{"formula": "4H-SiC", "case": "vanadium substitutional on silicon, orientation-averaged, quasicubic silicon position in the 4H lattice, net charge -1, 2 unpaired e⁻, defect conc. 1 x 10^20 cm^-3, free-carrier scattering not included", "xc": "r²SCAN + T-matrix and Boltzmann transport", "remark": "this method missed its lab check on dopants that give free carriers; the defect's scattering is probably a little low; leaves out scattering by the defect's spin or reorientation", "relative reduction in κph (300 K) [%]": 49, "increase in inverse thermal conductivity at 300 K [m K/kW]": 2.2}
{"formula": "sapphire (Al₂O₃)", "case": "indium substitutional on aluminum, neutral defects, 1 × 10²⁰ cm⁻³, directionally averaged", "xc": "r²SCAN + T-matrix and Boltzmann transport", "remark": "this method missed its lab check", "relative reduction in κph (300 K) [%]": 26, "increase in inverse thermal conductivity at 300 K [m K/kW]": 9.0}
{"formula": "MgO", "sg": "Fm-3m", "case": "H on O's site, charge +1, no free-carrier scattering, 1e20 defects/cm³", "xc": "r²SCAN + T-matrix and Boltzmann transport", "remark": "this method missed its lab check on dopants that give free carriers; the defect's scattering is probably a little low", "relative reduction in κph (300 K) [%]": 9.7, "increase in inverse thermal conductivity at 300 K [m K/kW]": 2.0}
{"formula": "cubic BP", "case": "carbon substitutional on boron, uncharged, spin moment 1 μB per defect, 1e20 defects per cm³", "xc": "r²SCAN + T-matrix and Boltzmann transport", "remark": "this method missed its lab check; leaves out scattering by the defect's spin or reorientation; sensitive to a small gap between the defect's levels", "relative reduction in κph (300 K) [%]": 14, "increase in inverse thermal conductivity at 300 K [m K/kW]": 0.35}